First-principles data

triclinic ordered Pd5Se0.5S3.5 (P1), uniaxial strain ∥ [010]: -1% / r2SCAN / a: 4.512 angstrom / b lattice parameter: 6.428 angstrom / lattice parameter c: 10.82 angstrom / crystallographic density Dx: 7.400 g cm⁻³ / mean nearest-neighbour distance: 2.347 angstrom / minimum first-shell distance around Pd: 2.326 angstrom
trigonal Ge2Si7Sn3 (P3m1), biaxial ε∥ = +1%, (11-20) plane / r2SCAN / a: 4.103 angstrom / lattice parameter c: 20.20 angstrom / crystallographic density Dx: 3.964 g cm⁻³ / mean nearest-neighbour distance: 2.444 angstrom / minimum first-shell distance around Si: 2.355 angstrom / longest Si–neighbour distance in the first coordination sphere: 2.624 angstrom
orthorhombic IrLaPd (Imma), biaxial ε∥ = +1.5%, (001) plane / r2SCAN / a: 5.519 angstrom / b lattice parameter: 5.555 angstrom / lattice parameter c: 7.638 angstrom / crystallographic density Dx: 12.41 g cm⁻³ / mean nearest-neighbour distance: 2.873 angstrom / minimum first-shell distance around La: 3.150 angstrom
orthorhombic In3Ti2 (Fdd2) / r2SCAN / a: 10.16 angstrom / b lattice parameter: 14.20 angstrom / lattice parameter c: 5.559 angstrom / crystallographic density Dx: 7.290 g cm⁻³ / mean nearest-neighbour distance: 2.885 angstrom